Crystal & Symmetry & Case & Functional & Remark & Result \\
\hline
WHg$_2$TlF$_6$ & Immm, No. 71 & O substituting for F (site 1 of 2), sublattice concentration 1/18 & r2SCAN & - & density of states within about 0.4 eV of the Fermi level 0.642 states/eV per atom \\
Nb5Ga3 & I4/mcm & (101) surface, 4.5 Å film & r2SCAN+SOC & doubtful: it includes the strain energy of another functional's geometry & surface energy 2.09 J/m2 \\
Sn$_3$S$_4$Se$_2$ & - & neutral missing Se atom in a sheet, 36-site supercell & LDA & doubtful & net spin moment of the cell 0.298 μB; largest spin moment on one atom 0.031 μB \\
Sr$_2$HfPtO$_6$ & C2/m, No. 12 & neutral missing O atom (4-fold site), 30-atom host supercell, chemical potentials taken from the elemental phases & HSE06 & doubtful: it includes the strain energy of another functional's geometry & formation energy 3.19 eV \\
Mn$_2$IrN & P$\bar{6}$m2, No. 187 & Fe substituting for Mn, sublattice concentration 1/18 & SevenNet-l3i5 (machine-learned potential) & - & substitution energy -0.04 eV \\
(11$\bar{2}$0) AlB$_3$As$_4$ surface & R3m, No. 160 & 3.5 Å thin film & r2SCAN & - & mean distance to the nearest neighbour 2.023 Å; distance between the film's outermost nuclei 2.841 Å; shortest distance between two atoms 1.959 Å \\
AuGaTe2 & I-42d & - & r2SCAN & - & bulk modulus 54 GPa \\
Fe3CoPt4 & P4/mmm & (110) surface, 7.6 Å film & HISS & doubtful: it includes the strain energy of another functional's geometry & surface energy 1.86 J/m2 \\
K2YScTe4 & P2/m & neutral K vacancy (site 2 of 2), 32-atom cell, from the pure elements & LDA & doubtful: it includes the strain energy of another functional's geometry & formation energy 2.70 eV \\
HfSiC2 & Pmc21 & neutral Si-on-Hf antisite, 32-atom cell, from the pure elements & AM05 & doubtful: it includes the strain energy of another functional's geometry & formation energy 1.03 eV \\
(110) Ca$_4$In$_2$O surface & I4$_1$/amd, No. 141 & 8.6 Å thin film & r2SCAN+D3(BJ) & - & surface energy 1.02 J/m2 \\
Sc$_4$PtAu$_3$ & Pmmm, No. 47 & neutral Au-on-Sc antisite defect (next to 8 Au), 32-site supercell & PBEsol & - & density of states within about 0.4 eV of the Fermi level 0.667 states/eV per atom \\